{"formula": "P42/nmc tetragonal Hf0.5Zr0.5O2 containing 6.25% germanium on the metal sites", "case": "clamped to the polar phase's (001) plane at -1% biaxial strain, in its own lowest orientation, one quasi-random Hf15Zr15Ge2O64 cell", "xc": "r2SCAN+rVV10", "mean Bader charge of Ge [e]": 2.50, "mean Bader charge of Hf [e]": 2.73, "mean Bader charge of Zr [e]": 2.70, "mean Bader charge of O [e]": -1.35}